Computed values

We ran HSE06 on r²SCAN geometries on an O atom (neighbours Ga at 1.84 Å (which has 4 O), In at 2.16 Å (3 O), In at 2.19 Å (6 O); 2.89 Å from the defect) at an O vacancy (charge +1; the missing O was bonded to 2 In and 1 Zn; nearest metals In at 2.1 Å, Zn at 2.5 Å, In at 2.5 Å, Ga at 3.1 Å and Ga at 3.6 Å) in low-density amorphous InGaZnO4 (4.75 g/cm³) (remark: not checked against measurements; a learned potential made the glass; this form is never the stable one in HSE06) and found that its isotropic ¹⁷O hyperfine coupling is -108 MHz, its principal ¹⁷O hyperfine value (smallest in size) is -98.0 MHz, its principal ¹⁷O hyperfine value (middle in size) is -98.0 MHz and its principal ¹⁷O hyperfine value (largest in size) is -129 MHz.